Simulation summary

crystal, symmetry, system, method, remark, result
MgNaSb, "P4/nmm, no. 129", "point defect Si_Sb, 1 out of 16", DFT (r2SCAN), -, a 4.616 Å; lattice constant c 7.645 Å; average distance from the impurity site to the 9 nearest atoms 3.027 Å; volume change per atom -0.980 %
Pt5Fe3, "P2/m, no. 10", "point defect Al_Pt (site 4 of 4), 1 out of 20", DFT (r2SCAN), doubtful: it includes the strain energy of another functional's geometry, energy of substitution -0.9 eV